Simulation summary

| compound | space group | case | method | result |
|---|---|---|---|---|
| cubic DyMgNi4 (111) | F-43m, cubic | - | PET-MAD, on a structure that it relaxed and DFT didn't | nitrogen adatom adsorption energy E_ad predicted by an ML potential on its own relaxed structure -0.92 eV |
| hexagonal GdPdP (0001) | P63/mmc, hexagonal | - | RPBE | ΔE_C (RPBE) 2.83 eV |
| trigonal Ag3Cd2 | P-3m1, trigonal | - | r²SCAN | heat of formation -0.01 eV per atom |
| orthorhombic BaPd | Cmcm, orthorhombic | - | r2SCAN+rVV10 | magnetic moment per atom 0.00 Bohr magnetons per atom |
| tetragonal CsPt2P2 | I4/mmm, tetragonal | - | r2SCAN+rVV10 | magnetic moment per atom 0.00 Bohr magnetons per atom |
| hexagonal KNaPo2 | P63/mmc, hexagonal | - | r2SCAN+rVV10 | crystallographic density D_x 5.04 g/cm3; energy relative to competing phases 92 meV atom⁻¹; energy of cohesion 2.47 eV per atom |
| tetragonal NdIrGe3 | I4mm, tetragonal | - | r²SCAN | average volume per atom 19.6 Å^3/atom |
| VCoNi2 | I4/mmm | (001) surface | learned potential, on a structure that it relaxed and DFT didn't | hydrogen adatom adsorption energy E_ad predicted by an ML potential on its own relaxed structure -0.71 eV; nitrogen adatom adsorption energy E_ad predicted by an ML potential on its own relaxed structure -1.97 eV; adsorption energy of H relative to that of N from a machine-learned potential (structures relaxed with the same potential) 1.26 eV |
| tetragonal Cs3CaH5 | P4/mmm, tetragonal | - | r²SCAN | crystallographic density D_x 3.21 g/cm3; energy relative to competing phases 0 meV atom⁻¹; energy of cohesion 2.16 eV per atom |
| LiSr2Cu3Se4 | Pm | - | r2SCAN+rVV10 | computed band-gap energy 1.26 eV |
| NbN/1.4 nm HfO2/0.8 nm SiO2 (O plane: 3 N, contact plane: 2 Hf + 2 Ti, 2nd plane: 4 C) | - | - | GGA-PBEsol | work of separation per unit area 7.18 J/m2 |
| full-Heusler YPd2Sb | - | - | GGA-PBEsol | computed band-gap energy 0.00 eV |